DFT results

With HSE06, we obtain for an O vacancy with added NH near the interface of nitrided SiO2 on the polar faces of 4H-SiC (0.9 Å into the amorphous SiO₂ from interface 1, the Si face, (0001), of 4H-SiC against nitrided SiO₂) (remark: one site in one model; the passivant doesn't stay bonded at the defect; its rebonding leaves an atom further out short of a bond) a net spin magnetic moment in charge state +1 of 1 μ_B and a Hirshfeld spin moment of the Si atom carrying the most spin, charge state +1 of 0.56 μ_B.